Computed values

We ran r2SCAN with semicore states on an In atom (bonded to 6 O at 2.08 to 2.39 Å) in low-density amorphous InGaZnO4 (5.53 g/cm³) (defect-free, quenched sample 6) (remark: such values missed their lab check, which had only other elements; a learned potential made the glass) and found that its quadrupole coupling C_Q of ¹¹⁵In is 228 MHz.